Simulation summary

Crystal	Space group	Theory	Result
cubic VCr3	Fm-3m, No. 225	r2SCAN meta-GGA	spontaneous magnetization 0.11 T; spin polarization ratio at the Fermi level -57 %
trigonal SrZnCoF6	P-31c, No. 163	r2SCAN+U	spontaneous magnetization 0.27 T
orthorhombic Ca3Fe2O7	Cmc21, No. 36	r2SCAN+U	spontaneous magnetization 0.68 T; spin polarization ratio at the Fermi level 100 %
MnNpCl5	C2/c	r2SCAN+U+rVV10	spontaneous magnetization 0.054 T
triclinic C14H12CuN2O10	P-1, No. 2	r2SCAN+rVV10	spontaneous magnetization 0.032 T
CaMn4S8	R-3m	r2SCAN meta-GGA	spontaneous magnetization 0.19 T; spin polarization ratio at the Fermi level -22 %
triclinic EuSi2O2N2	P1, No. 1	r2SCAN meta-GGA	spontaneous magnetization 0.91 T
hexagonal LaHg2	P6/mmm, No. 191	r2SCAN meta-GGA	spontaneous magnetization 0.032 T; spin polarization ratio at the Fermi level 22 %
monoclinic Li2Mn3CrO8	C2/m, No. 12	r2SCAN+U	spontaneous magnetization 0.59 T
Ce4Sb3	I-43d	r2SCAN+rVV10	spontaneous magnetization 0.37 T; spin polarization ratio at the Fermi level 71 %
Rb2NpCl4F2	C2/m	r2SCAN+U	spontaneous magnetization 0.14 T
monoclinic SrCa3Rh	Pm, No. 6	r2SCAN meta-GGA	spontaneous magnetization 0.017 T; spin polarization ratio at the Fermi level 6 %
tetragonal Y8SiBi5	I-4, No. 82	r2SCAN+rVV10	spontaneous magnetization 0.14 T; spin polarization ratio at the Fermi level 50 %
rhombohedral Fe3Sn2S2	R-3m, No. 166	r2SCAN meta-GGA	spontaneous magnetization 0.72 T; spin polarization ratio at the Fermi level -51 %
trigonal Sr3EuN2I2	P3m1, No. 156	r2SCAN+rVV10	spontaneous magnetization 0.39 T
KPuTeCl2	Cmcm	r2SCAN+rVV10	spontaneous magnetization 0.36 T; spin polarization ratio at the Fermi level 100 %